DFT results

| compound | symmetry | case | functional | remark | formation energy [eV] |
|---|---|---|---|---|---|
| hexagonal WAl5 | P6_322, No. 182 | neutral W monovacancy (V_W), 48-atom supercell, W-rich conditions | DFT (LDA) | doubtful | 2.71 |
| rhombohedral CoNiSi4 | R-3m, No. 166 | neutral Si antisite on the Ni site (Si_Ni), 24 atoms per supercell, pure elements as reference | DFT-r2SCAN | - | 3.47 |